First-principles data

When FeW3(PO4)6 [P1] is calculated with r2SCAN+U and HSE06 (remark: signs depend on the cell's orientation), the piezoelectric stress coefficient (e31) is 0.12 C/m², the piezoelectric stress coefficient (e32) is 0.12 C/m², the piezoelectric stress coefficient (e33) is -0.02 C/m², the piezoelectric stress coefficient (e34) is 0.07 C/m², the piezoelectric stress coefficient (e35) is 0.00 C/m² and the piezoelectric stress coefficient (e36) is -0.02 C/m².